Computed values

* orthorhombic RhTi$_{7}$ in No. 71: vdW-DF2 (remark: doubtful: it includes the strain energy of another functional's geometry) formation energy per atom -0.18 eV per atom
* hexagonal GaSrSi in No. 187: DFT-HSE06 (remark: doubtful: it includes the strain energy of another functional's geometry) formation energy per atom -0.48 eV per atom
* orthorhombic Sn$_{3}$Y$_{2}$La$_{4}$N$_{2}$ in No. 44: DFT-r2SCAN formation energy per atom -1.18 eV per atom
* trigonal ZnCd$_{2}$SSe$_{2}$ in No. 156: r²SCAN+D4 formation energy per atom -0.81 eV per atom
* orthorhombic Ag$_{2}$GeSTe$_{2}$ in No. 36: DFT-r2SCAN formation energy per atom -0.13 eV per atom
* monoclinic PtSn$_{2}$S$_{6}$ in No. 12: rVV10 formation energy per atom -0.51 eV per atom
* orthorhombic Au$_{2}$RhBa$_{5}$ in No. 55: MS0 (remark: doubtful: it includes the strain energy of another functional's geometry) formation energy per atom -0.46 eV per atom
* monoclinic AlCu$_{2}$Co in No. 12: DFT-PBEsol formation energy per atom -0.13 eV per atom
* SnGe2Si2 in P1: DFT-PBEsol (remark: doubtful: it relaxed to a cell whose proportions differ from the given one's by over 8%) formation energy per atom 0.07 eV per atom
* CuZnBi in F-43m: DFT-HSE06 (remark: doubtful: it includes the strain energy of another functional's geometry) formation energy per atom 0.05 eV per atom
* rhombohedral Zn$_{2}$Cd$_{2}$S$_{3}$Se in No. 160: SevenNet-0 (machine-learned potential) formation energy per atom -0.68 eV per atom
* hexagonal Zn$_{2}$Ag$_{8}$SrBa in No. 187: optB86b-vdW (remark: doubtful: it includes the strain energy of another functional's geometry) formation energy per atom -0.19 eV per atom
* orthorhombic ZrHf$_{2}$N in No. 52: r²SCAN+SOC (remark: doubtful: it includes the strain energy of another functional's geometry) formation energy per atom -1.04 eV per atom
* hexagonal Zn$_{2}$Cu$_{3}$Mg in No. 194: WC (remark: doubtful: it includes the strain energy of another functional's geometry) formation energy per atom -0.09 eV per atom
* Mo3SnS7Te in P3m1: r²SCAN+rVV10 formation energy per atom -0.69 eV per atom
* La2AgSi3 in P-6m2: MACE-MPA-0 (machine-learned potential) formation energy per atom -0.62 eV per atom